## gas-phase ligand exchange Sc(Me-amd)Cp2 + Si2H6 → ScHCp2 + CH3NC(CH3)N(CH3)SiH2SiH3, Me-amd: N,N'-dimethylacetamidinate
ωB97X-D3(BJ) results
Sc-H distance (new bond, first product): 1.82 Å
Mayer bond order between the newly bonded Sc and H atoms in the first product: 0.96
net atomic charge of Sc in the first product by Hirshfeld partitioning: 0.40 e
d(Si–N) of the new bond in the second product: 1.77 Å
Mayer bond order of the new Si-N bond in the second product: 1.12
partial atomic charge (Hirshfeld) of the reaction-center Si in product 2: 0.25 e